Computed values

Compound & Theory & Unrelaxed separation energy per unit area [J/m²] & Interfacial separation d_int [angstrom] & WF of the contact [eV] & Vacuum-level shift ΔE_vac upon sheet adsorption [eV] \\
\hline
IrO2(110)/monolayer ZrNCl junction & r2SCAN+rVV10 & 0.348 & 2.313 & 5.990 & -0.225 \\